SnSi3 [Pmmn]; HSE06 hybrid DFT; lattice constant a 4.031 Å; lattice constant b 8.075 Å; lattice constant c 5.735 Å; density 3.611 g/cm³; mean distance to the nearest neighbour 2.401 Å; shortest distance between two atoms other than H 2.349 Å
Al1 Ba1 Cu1 Zn1 [R3m, No. 160]; optB88-vdW; density of states within about 0.4 eV of the Fermi level 0.562 states/eV per atom
ordered W0.6Mo0.4S2 [Cm, No. 8], sheet, 1 ML; HISS; computed band gap 2.3 eV
B1 Co6 Sc2 [Fm-3m, No. 225], neutral Co-on-B antisite defect, 36-atom supercell, referenced to the pure elements; r2SCAN+rVV10 (remark: doubtful: the cells may be in different spin or electronic states, so their differences needn't come from the stated change); formation energy 0.0 eV
Mo3 S5 Se5 Ta2 [Cm, No. 8], sheet, 2-layer; SG4; density of states within about 0.2 eV of the Fermi level 0.433 states/eV per atom
Ge1 La6 S2 Te3 [C2/m, No. 12], I on the Te site (site 2 of 2), site fraction 1/9; r2SCAN+SOC; density of states within about 0.4 eV of the Fermi level 0.456 states/eV per atom
Ba1 Ca2 P2(10-11) slab [P-3m1, No. 164], t_film = 7.2 Å; HSE06 hybrid DFT; computed band gap 2.3 eV
In2 Sn1 [C2/m, No. 12]; r2SCAN meta-GGA; volume 27 Å³ per atom